Simulation summary

F diffusion along the coincidence interface of Mo(110) with Si-terminated 3C-SiC(111), commensurate 6:5 interface supercell, rotated 19.5°, SiC strained 2.3%/0.2%
functional: r²SCAN
remark: this method missed its lab check; an idealized interface
migration barrier of the interstitial F (along [-111]): 1.44 eV
migration barrier of the interstitial F (along [1-12]): 1.78 eV

F diffusion along the coherent interface of W(001) with TiN(001), commensurate 1:1 interface supercell, rotated 0°, TiN strained 5.9%/5.9%
functional: RPBE
remark: the same calculation in r2SCAN missed its lab check; an idealized interface; metastable, as the host can rebuild around the defect
migration barrier of the interstitial F (along [010]): 0.69 eV
migration barrier of the interstitial F (along [-100]): 0.69 eV

fluorine diffusion along the coincidence-site-lattice interface between iridium (111) and titanium-terminated TiN(111), commensurate 16:13 interface supercell, rotated 13.9°, TiN strained 0.8%/0.8%
functional: RPBE
remark: the same calculation in r2SCAN missed its lab check; an idealized interface
migration barrier of the interstitial F (along [-101]): 1.98 eV
migration barrier of the interstitial F (along [1-21]): 1.98 eV